Computed values

formula; system; method; remark; result
amorphous Ga-Zn mixed oxide with a molar Ga-to-Zn ratio of 1:1; "Zn atom (bonded to 5 O; to 4 O without the defect; 3.85 Å from the defect) at interstitial H (charge -1; as a hydroxyl; nearest metals Ga at 2.4 Å, Ga at 2.6 Å, Zn at 2.7 Å, Ga at 2.8 Å and Ga at 2.8 Å)"; HSE06 on r2SCAN geometries; "such values missed their lab check; a learned potential made the glass; metals trap two of the electrons"; QCC C_Q for Zn-67 28.6 MHz
the gas-phase dissociation SbH(iPr)2⁺ → SbH(iPr)⁺ (rearranged) + iPr; -; ωB97M-V//ωB97X-D3(BJ); not checked against measurements; E_diss at 0 K 1.99 eV
amorphous MgAl2O4; one Kr atom, at one cell's lowest site, centred 0.26 Å from the nearest atom of the undisturbed glass, closest contact Kr to Mg 2.60 Å; r2SCAN+rVV10; "not checked against measurements; a learned potential made the glass; bonds of the glass change"; "energy of solution from the gas phase (negative if energetically favourable) 2.75 eV; E_sol(with ZPE) − E_sol(without ZPE) 0.03 eV"
the reaction Rh(C2H4)2(acac)* → Rh(C2H4)2* + acac* on Rh(211) precovered with 7.9 O per nm²; 1.78 nm² cell, acac: acetylacetonate; rev-vdW-DF2; "this method missed its lab check on clean surfaces' barriers; the barrier may be too high, as the path starts above the reactants' lowest state; the saddle has no imaginary mode on a rigid slab; the layer rearranges into a higher form than its reference, and a lower one may exist; DFT didn't follow the whole path; it binds differently on the clean surface"; ΔΔE_TS (covered − clean, each vs. gas phase) 2.17 eV